* SiGe (space group F-43m) doped with P to 1.5×10²¹ cm⁻³ (6.25% substitution of Ge), ordered alloy supercell, periodic charge-neutral doping, pristine r2SCAN lattice constants: r2SCAN (remark: the same calculation in HSE06 missed its lab check) change from spin-orbit coupling in the optical effective mass (undoped host with as many electrons in rigid bands) 0.0 %
* interstitial H in amorphous In-Ga oxide (In:Ga = 1:2), 180-atom sample no. 3, Fermi level at the conduction band minimum, against ½H2: HISS (remark: a learned potential made the glass; not checked against measurements) formation energy at the most stable site (charge +1) -0.41 eV, formation energy at the most stable site (charge -1, counting only the hydride at -1) 0.32 eV, formation energy at the most stable site (charge -1, as a hydroxyl beside two trapped electrons) 0.09 eV
* anatase (titanium dioxide), interstitial aluminum diffusion, path: the lowest for long-range travel, charge +3: PBEsol (remark: not checked against measurements) migration barrier 0.97 eV, migration volume (positive if pressure raises the barrier) -0.6 Å³, slope of the migration barrier with tensile biaxial strain in the (001) plane -23 meV/%, slope of the migration barrier with tensile strain under uniaxial stress along [100] (minimum over orientations) -62 meV/%, slope of the migration barrier with tensile strain under uniaxial stress along [100] (maximum over orientations) 43 meV/%
* pristine TiN(100) surface, etch step Cl2(g) → 2 Cl (each on 1 Ti) (Cl2 breaking its Cl-Cl bond), A = 1.16 nm² per surface cell: rev-vdW-DF2//r²SCAN+rVV10 (remark: not checked against measurements) reaction energy (from the separated reactants to the product) -4.83 eV
* vacuum-separated HfO2 (010) slab containing 6 cation planes and constructed from the non-centrosymmetric orthorhombic structure (space group Pca2_1), polar c axis, coverage of 1 H2O per 26 Å² on each face: PBEsol on r²SCAN+rVV10 geometries (remark: the same calculation in r2SCAN+rVV10 missed its lab check) surface energy (mean of both faces, relative to the crystal and free H2O at 0 K) 0.75 J/m², energy change from the bare film (per H2O taken up, negative if favorable) -1.918 eV
* amorphous Al2O3 film surface carrying 7.2 fluorine atoms per nm², ligand transfer F* + TiCl4 → Cl* + TiFCl3, which hands Cl to a top Al atom (originally bonded to 2 O and 2 F), A = 1.11 nm² per surface cell: RPBE//r²SCAN+rVV10 (remark: r2SCAN+rVV10 missed its lab check on barriers; a higher saddle may lie on the way; a lower path may exist; much of the barrier may be the way back from a partly reacted state; one patch of a glass that a learned potential made; the surface is metastable, as it has a lower form; this method's largest rise lies between other states) activation barrier (from the adsorbed state) 0.17 eV, transition-state energy (relative to the separated reactants) 0.65 eV, reverse barrier (from the adsorbed products) 0.46 eV, overall barrier (largest rise from any state to a later one, desorption included) 0.72 eV
* Cl adatom on Rh(111): RPBE//rev-vdW-DF2 (remark: the same calculation in rev-vdW-DF2 missed its lab check on binding energies) harmonic free energy of adsorption at 10 Pa (200 °C) -1.94 eV, harmonic free energy of adsorption at 10 Pa (300 °C) -1.73 eV, harmonic free energy of adsorption at 10 Pa (400 °C) -1.52 eV
* a single Mo adatom on Ta(110) with W in a quarter of its top layer: transition-state theory on r²SCAN+rVV10 (remark: not checked against measurements; the added element's arrangement is assumed) rate per path of hopping in the easiest direction (25 °C) 8.1e-09 s⁻¹, rate per path of hopping in the easiest direction (100 °C) 0.00011 s⁻¹, rate per path of hopping in the easiest direction (250 °C) 5.9 s⁻¹, rate per path of hopping in the easiest direction (400 °C) 2400 s⁻¹